Crystal & Space group & Case & Method & Remark & Result \\
\hline
hexagonal YCu4Ga6 & P-6m2 & - & GGA-PBEsol & - & bulk modulus B 102 GPa \\
Cs2IrFCl5 & I4mm & (100) surface, 3.6 Å film & HSE06 hybrid DFT & - & calculated bandgap 1.67 eV \\
Cu4Zn2Sn2TeS5Se2 & P1 & far pair & r2SCAN meta-GGA & - & defect pairing energy (negative when pairing is favourable) -0.124 eV \\
tetragonal TiNb(110) surface & P4/mmm & thickness t = 12.1 Å & vdW-DF-cx & - & work function φ 4.75 eV \\
hexagonal InAl2P2As(10-10) surface & P63mc & thickness t = 10.4 Å & DFT-LDA & doubtful: it includes the strain energy of another functional's geometry & E_surf 0.71 J m⁻² \\
Al5P2Sb3 & R3m & neutral Sb vacancy (site 1 of 3), 70-atom cell, from the pure elements & SCAN+rVV10 & doubtful: it includes the strain energy of another functional's geometry & formation energy 3.17 eV \\
Ti3NbAl2N2 & P3m1 & - & r2SCAN meta-GGA & - & DOS near EF (about ±0.4 eV) 0.416 states/eV per atom \\
tetragonal Ag3CuZn12 & P4/mmm & - & PET-OMat-S (machine-learned potential) & - & elastic stiffness coefficient c44 20.55 GPa; Poisson's ratio (Voigt–Reuss–Hill average) 0.425 \\
orthorhombic Sb4SiSe4S4 & Imm2 & - & GGA-PBEsol & - & average volume per atom 26.8 Å³/atom \\
rhombohedral Mg3V2O8 & R-3m & - & HSE06 hybrid DFT & - & lattice parameter a 5.997 Å; c lattice constant 13.71 Å \\
rhombohedral SrMg2Rh & R3m & Rh_Mg^0 (site 2 of 2), cell size N_atoms = 32 & r2SCAN meta-GGA & - & DOS near EF (about ±0.4 eV) 0.541 states/eV per atom \\
hexagonal Zr6CoIn2 & P-62m & - & MACE-MPA-0 (machine-learned potential) & - & isotropic shear modulus μ (Hill approximation) 41.79 GPa; VRH Young's modulus 110.4 GPa; elastic stiffness coefficient c11 163.2 GPa; elastic stiffness coefficient c12 77.13 GPa; elastic stiffness coefficient c13 81.19 GPa; elastic stiffness coefficient c33 123.8 GPa \\
rhombohedral Sc2IrNi3 & R-3m & V_Sc^0, 24-atom supercell, referenced to the pure elements & MACE-MPA-0 (machine-learned potential) & - & formation energy 2.46 eV \\
monoclinic NbCrTe5 & P21/m & - & r2SCAN meta-GGA & - & DOS near EF (about ±0.4 eV) 0.244 states/eV per atom; degree of spin polarisation around EF 23.37 %; isotropic shear modulus μ (Hill approximation) 12.94 GPa; VRH Young's modulus 32.50 GPa; largest on-site spin moment 3.219 Bohr magnetons; Poisson's ratio (Voigt–Reuss–Hill average) 0.256 \\
rhombohedral Ta2VN3 & R32 & - & DFT-LDA & - & average volume per atom 9.8 Å³/atom \\
tetragonal Fr2MoOCl5(100) surface & I4mm & thickness t = 7.3 Å & HSE06 hybrid DFT & - & magnetic moment per atom 0.11 Bohr magnetons per atom \\
tetragonal RuCo2Ni2Al5(110) surface & P4mm & thickness t = 8.2 Å & HSE06 hybrid DFT & - & DOS near EF (about ±0.2 eV) 0.344 states/eV per atom; degree of spin polarisation around EF 10.42 %; largest on-site spin moment 1.545 Bohr magnetons \\
orthorhombic HfCo6Ga5(010) surface & Cmmm & thickness t = 6.1 Å & GGA-PBEsol & - & work function φ 4.96 eV \\
hexagonal UCuGa(11-20) surface & P63/mmc & thickness t = 4.6 Å & GGA-PBEsol & - & work function φ 3.91 eV \\
monoclinic Ba4PtP(001) surface & C2/c & thickness t = 9.5 Å & PET-OMAD-S (machine-learned potential) & - & E_surf 0.22 J m⁻² \\
orthorhombic MnAg6Pt2 & Immm & - & GGA-PBEsol & - & formation energy 0.04 eV per atom \\
monoclinic Cd2HgZn2S5 & Cm & - & PET-OMat-S (machine-learned potential) & - & transverse elastic wave velocity in the polycrystal 2.110 km/s; Debye temperature from elastic constants 245.1 K \\
A15 Cr & - & Y_Cr (12-fold site), 1/32 substitution & AM05 & doubtful: it includes the strain energy of another functional's geometry & substitution energy 4.33 eV \\
Ta2MoFe & Fm-3m & (110) surface, 4.4 Å film & MGGAC & - & work function φ 4.56 eV \\